Calculated properties

Within r2SCAN, the (130) surface of Er4AlS2 (space group Cmcm) is found to have a work function of 3.3 eV.
Within r2SCAN+rVV10, F5MgSb (space group Cmcm) is found to have an energy of formation of -3.0 eV/atom.
Within r2SCAN, Sc3SeTe2 (space group C2/m) is found to have a volume of 24 Å³/atom.
the lutetium yttrium gallium oxide Lu8Y7GaO24 (space group P-3m1) was studied in r2SCAN, where its net moment equals 0.0 μB/atom.
the manganese niobium sulfide Mn2NbS6 (space group C2/m) was studied in r2SCAN, where its density equals 3.67 g/cm³, its energy above competing phases equals 53 meV/atom, its cohesive energy equals 4.28 eV/atom and its states at Fermi level equals 0.31 per eV per atom.
Li4MgSb2 (space group R-3m) was studied in r2SCAN+rVV10, where its volume equals 20 Å³/atom.
Within r2SCAN+rVV10, C2LaLiN4 (space group P21/m) is found to have a theoretical band gap of 3.5 eV.
Within G₀W₀@r2SCAN (with r2SCAN's spin-orbit coupling added), hemimorphite (Zn4Si2O7(OH)2·H2O) is found to have a theoretical least direct gap by G0W0 with spin-orbit coupling of 6.79 eV and a theoretical excess of the least direct gap over the band gap by G0W0 with spin-orbit coupling of 0.26 eV.
Within G₀W₀@r2SCAN, the strontium scandium oxide Sr3Sc2O6 (space group I4/mmm) (start: r²SCAN) is found to have a least direct gap by G0W0 from r2SCAN of 4.67 eV and an excess of the least direct gap over the band gap by G0W0 from r2SCAN of 0.00 eV.
A (20-21)-oriented surface of Gd-Pd-Pb compound GdPdPb (space group P-62m) was studied in r2SCAN, where its surface energy equals 1.0 J/m2.
BaThN2 (space group R-3m) was studied in r2SCAN+rVV10, where its energy of formation equals -1.5 eV/atom.
Within the study of a defect (r2SCAN, along one configuration coordinate), N on O's site in CaAl2O4 (space group P21/c) is found to have a defect's Huang-Rhys factor of 19.1 and a room-temperature width of the acceptor's emission band of 0.764 eV.
the lithium nickel nitride LiNiN (space group Pmc21) was studied in r2SCAN, where its density equals 3.46 g/cm³ and its cohesive energy equals 3.79 eV/atom.
a (100)-oriented GeC6As2H18Cl4 surface (space group P21/c) was studied in r2SCAN+rVV10, where its ionization energy equals 6.3 eV.
Within r2SCAN, AsBeGeP (space group Cc) is found to have a density of 4.18 g/cm³, an energy above competing phases of 3 meV/atom and a cohesive energy of 3.77 eV/atom.
Within r2SCAN, the Zr-Zn-In compound Zr2ZnIn3 (space group Cmmm) is found to have an elongation of the equilibrium shape of 1.04, a flatness of the equilibrium shape of 1.11, a mean surface energy of the equilibrium shape of 1.24 J/m², a formation energy of a 5 nm particle of -0.186 eV per atom and a sphericity of the equilibrium shape of 0.92.